Calculated properties

1. aminated m-HfO₂(001) with 3.8 bridging NH₂/nm² and 3.8 bridging OH/nm², reaction O-H* + HfCl4 → O-HfCl3* + HCl at a full inhibitor layer of aniline (bound by aniline + NH2* → C6H6N* + NH3; 3.8 per nm²), A = 1.06 nm², P = 10 Pa: transition-state theory on rev-vdW-DF2//r²SCAN+rVV10 (remark: not checked against measurements; from a constrained structure, not a true saddle; the slab has a lower form; the true top may be higher; with estimated vibrations) lg(k/s⁻¹) for the reaction starting from the adsorbed state, 250 °C -7.6